Calculated properties

compound  symmetry  case  functional  lattice constant a [Å]  lattice constant c [Å]  density [g/cm³]  mean distance to the nearest neighbour [Å]
VMoN2  No. 156  P3m1-ordered, unlike-pair fraction 12%  PBEsol  2.781  10.91  7.948  2.088